Calculated properties

When CrInBF6 in P1, No. 1 is calculated with HSE06, the reflectance R at λ = 589 nm is 5.026 %, the index of refraction at 589 nm is 1.578, the extinction coefficient κ (λ = 589 nm) is 0.000, the index of refraction at 193 nm is 1.929 and the extinction coefficient κ (λ = 193 nm) is 0.971.
We ran r2SCAN on Ca3Sb2P in P63 and found that its reflectance R at λ = 589 nm is 34.11 %, its index of refraction at 589 nm is 3.729, its extinction coefficient κ (λ = 589 nm) is 0.524, its index of refraction at 193 nm is 1.613 and its extinction coefficient κ (λ = 193 nm) is 1.731.
We ran LDA on B2 RuAl in Pm-3m (remark: doubtful) and found that its reflectance R at λ = 589 nm is 28.08 %, its index of refraction at 589 nm is 1.665 and its extinction coefficient κ (λ = 589 nm) is 1.469.
We ran r2SCAN on the Cd_Cu defect (site 2 of 2) in kesterite-type ZnCu2GeTe4 (10% Cd) and found that its reflectance R at λ = 589 nm is 29.21 %, its index of refraction at 589 nm is 3.170, its extinction coefficient κ (λ = 589 nm) is 0.724, its index of refraction at 193 nm is 1.613 and its extinction coefficient κ (λ = 193 nm) is 2.205.
When NbTaSrBaO6 in F-43m, No. 216 is calculated with PBEsol (remark: doubtful: two programs disagree under PBEsol), the reflectance R at λ = 589 nm is 3.192 %, the index of refraction at 589 nm is 0.977, the extinction coefficient κ (λ = 589 nm) is 0.358 and the extinction coefficient κ (λ = 193 nm) is 1.472.
When Na6AsPS8 in Pm, No. 6 is calculated with r2SCAN, the reflectance R at λ = 589 nm is 11.57 %, the index of refraction at 589 nm is 2.031, the extinction coefficient κ (λ = 589 nm) is 0.000, the index of refraction at 193 nm is 2.125 and the extinction coefficient κ (λ = 193 nm) is 0.915.
We ran PBEsol on HfAl3 in Fmmm and found that its reflectance R at λ = 589 nm is 54.73 %, its index of refraction at 589 nm is 5.031, its index of refraction at 193 nm is 0.898 and its extinction coefficient κ (λ = 193 nm) is 2.844.
When TiIrCo4 in F-43m is calculated with r2SCAN (remark: doubtful), the reflectance R at λ = 589 nm is 60.27 %, the index of refraction at 589 nm is 3.196, the extinction coefficient κ (λ = 589 nm) is 3.817, the index of refraction at 193 nm is 0.979 and the extinction coefficient κ (λ = 193 nm) is 2.073.
We ran r2SCAN on ordered In0.5Ga0.5Ag3 in P4/mmm, No. 123 and found that its reflectance R at λ = 589 nm is 88.40 % and its extinction coefficient κ (λ = 589 nm) is 4.313.
When the Va_Rb⁰ defect in MgRbBO3 in P213, No. 198 (24-atom cell) is calculated with PBEsol, the reflectance R at λ = 589 nm is 3.936 %, the index of refraction at 589 nm is 1.494, the extinction coefficient κ (λ = 589 nm) is 0.024, the index of refraction at 193 nm is 1.875 and the extinction coefficient κ (λ = 193 nm) is 0.133.
We ran r2SCAN on Al2NiCu3Ti2 in Pn-3m, No. 224 and found that its reflectance R at λ = 589 nm is 38.55 %, its index of refraction at 589 nm is 2.862, its extinction coefficient κ (λ = 589 nm) is 1.927, its index of refraction at 193 nm is 1.466 and its extinction coefficient κ (λ = 193 nm) is 2.512.
We ran rev-vdW-DF2 on MoVPtWSe8 in P2 and found that its reflectance R at λ = 589 nm is 41.54 %, its index of refraction at 589 nm is 3.410, its extinction coefficient κ (λ = 589 nm) is 1.971, its index of refraction at 193 nm is 1.558 and its extinction coefficient κ (λ = 193 nm) is 1.811.
When Al5Zn in P2/m, No. 10 is calculated with PBEsol, the reflectance R at λ = 589 nm is 90.11 %, the index of refraction at 589 nm is 1.380, the extinction coefficient κ (λ = 589 nm) is 7.080, the index of refraction at 193 nm is 0.121 and the extinction coefficient κ (λ = 193 nm) is 2.219.
When Hf2As in P4/nmm, No. 129 is calculated with PBEsol (remark: doubtful), the reflectance R at λ = 589 nm is 50.88 % and the extinction coefficient κ (λ = 589 nm) is 2.880.
When W2ZrHf3Si6C12 in P31m, No. 157 is calculated with PBEsol, the reflectance R at λ = 589 nm is 35.54 %, the index of refraction at 589 nm is 3.247, the extinction coefficient κ (λ = 589 nm) is 1.454, the index of refraction at 193 nm is 2.335 and the extinction coefficient κ (λ = 193 nm) is 2.374.
When Zn2Sc2Si in C2/m, No. 12 is calculated with r2SCAN, the reflectance R at λ = 589 nm is 48.70 %, the index of refraction at 589 nm is 2.960, the extinction coefficient κ (λ = 589 nm) is 2.720, the index of refraction at 193 nm is 1.181 and the extinction coefficient κ (λ = 193 nm) is 2.257.